First-principles data

* ordered PbSi0.5Ge0.5Sn (space group P3m1, no. 156): PBE+SOC (remark: doubtful: it includes the strain energy of another functional's geometry) Si3GeSn2–Pb3GeSn2 mixing energy (P3m1 endmembers as reference) 71.74 meV per atom
* BaSrPt2Sb6 (space group Amm2): DFT (r2SCAN) (remark: doubtful: it includes the strain energy of another functional's geometry) formation enthalpy -0.60 eV atom⁻¹
* Hf2SnSiO8 (space group I-4m2): DFT (PBE) effective mass of electrons 0.55 m_0
* Nb6AsP5 (space group Cm, no. 8), Zr-for-Nb substitution (ZrNb) (site 4 of 6), 1 in every 18 substituted: DFT (PBE) ΔE_sub -0.32 eV
* RhCo, (100) film, about 8 Å thick ({0001} on the underlying hexagonal axes), with Al for the outermost Co: DFT (PBEsol) workfunction 4.91 eV
* Ta2O5 (space group Cmmm, no. 65), W-for-Ta substitution (WTa), 1 in every 8 substituted: DFT (r2SCAN) (remark: doubtful: it includes the strain energy of another functional's geometry) ΔE_sub 3.59 eV
* TiSiN2O (space group Cm, no. 8): DFT (PBE) Ti–neighbour distance averaged over the 4 closest atoms 1.930 angstrom
* 24R-SiC: mBJ calculated largest energy gap near the Fermi level 2.687 eV, calculated energy separation between the highest filled and lowest empty states 2.687 eV [expt.: band gap = 2.73 eV (24R, 8 K, exciton energy gap)]